* Br₈CaCs₃K₃ in R3̄m: r2SCAN+rVV10 shifted to the HSE06 gap refractive index in the long-wavelength limit 1.61, electronic dielectric constant 2.58, index of refraction n for 589 nm light 1.63, Δn (long-wavelength limit) 0.011, refractive-index anisotropy at 589 nm 0.012, Abbe number (νd) 38
* MgNb₄O₁₂V in P1: r2SCAN+U antiferromagnetic-to-paramagnetic transition temperature 6.4 K, T_MFA 13 K, Curie–Weiss temperature -11 K, magnon bandwidth W 2.3 meV, spin-wave velocity along the fastest direction 1.7 km/s, velocity of the slowest spin waves 0.55 km/s